* MoCrS4 [No. 187], -1.2% biaxial strain parallel to (0001): PBE+D3(BJ) mean electron mass 1.27 electron masses
* Ba2TiSnO6 [P4/mmm], -0.75% uniaxial strain along [100]: PBEsol (remark: doubtful) mean electron mass 0.65 electron masses
* silicon carbide [No. 186], -1% biaxial strain parallel to (0001): PBEsol mean electron mass 0.41 electron masses [experimental value: unstrained SiC (alpha, wurtzite, P63mc): electron mass = 0.6 m_e (300 K)]
* HfZrGe2O8 [No. 21]: r2SCAN mean electron mass 0.55 electron masses
* Hf3GeO8 [No. 215], (111)-plane biaxial strain: +2%, cell clamped out of plane: PBE mean electron mass 1.53 electron masses
* AlGa2N3 [No. 164]: PBE mean electron mass 0.27 electron masses
* smithsonite (zinc carbonate): r2SCAN+rVV10 mean electron mass 0.65 electron masses
* Li4ZrTiSi2O10 [No. 99], -2.4% biaxial strain parallel to (001): LAK mean electron mass 2.30 electron masses
* KLiTa2O6 [No. 5], (010)-plane biaxial strain: +2%, cell clamped out of plane: LDA mean electron mass 2.09 electron masses
* Ba2PbP2 [No. 36]: PBEsol (remark: doubtful: the gap is so narrow that the bands may be inverted) mean electron mass 0.35 electron masses
* CaMg2Bi2 [No. 164]: PBE+D3(BJ) mean electron mass 0.05 electron masses
* Ca3ZnO4 [No. 187]: r2SCAN mean electron mass 0.41 electron masses